Simulation summary

Calculations on RuRh7 (Fm-3m) with GGA-PBEsol yield an incompressibility of 303 GPa.
With PET-OMAD-S (machine-learned potential), we obtain for rhombohedral CdMg2Te4Zn (R3m, #160) an incompressibility of 53 GPa.
With PET-OMat-S (machine-learned potential), we obtain for monoclinic Co3CrNi (Cm, #8) an incompressibility of 150 GPa.
With PET-MAD-S 1.6 (machine-learned potential), we obtain for tetragonal GeNb2Si7W2 (P4mm, #99) an incompressibility of 175 GPa.